Q: What does r2SCAN, from the Fermi surface give for tetragonal TaNb2Pd2 (I4/mmm)?
A: The ⟨ħω_p⟩ is 5.11 eV.

Q: What does HSE06 hybrid DFT give for monoclinic AuCrS4 (P2/m)?
A: The ΔHf is -0.40 eV per atom.

Q: What does DFT (PBEsol) give for RbTaOCl4 (P4)?
A: The average volume per atom is 26.5 Å^3/atom.

Task: estimate the rev-vdW-DF2 result for tetragonal ordered In0.5Ga0.5S (I4/mcm).
Answer: calculated band gap 0.00 eV